{"formula": "In3P2As", "sg": "Cm", "case": "Cm ordering, 39% unlike pairs", "xc": "PBEsol+D3", "E_rel (reference: Cm ordering, 50% unlike pairs) [meV atom⁻¹]": 1.737}